| formula | space group | method | per-atom electron population of the occupied Y(4d) states | occupied Y 4d band centre relative to EF [eV] | per-atom electron population of the occupied Zr(4d) states | occupied Zr 4d band centre relative to EF [eV] | per-atom electron population of the occupied N(2p) states | occupied N 2p band centre relative to EF [eV] |
|---|---|---|---|---|---|---|---|---|
| YZr4N6 | Cmcm | DFT (r2SCAN) | 1.4 | -4.22 | 2.1 | -4.70 | 4.2 | -4.31 |